At the optB88-vdW level, hexagonal LiZrTa(10-10) in P63/mmc (16.5 Å thick film) shows a workfunction of 3.04 eV.
At the GGA-PBEsol level, alpha′-Ag3In(111) (7.2 Å thick film) shows a workfunction of 4.51 eV.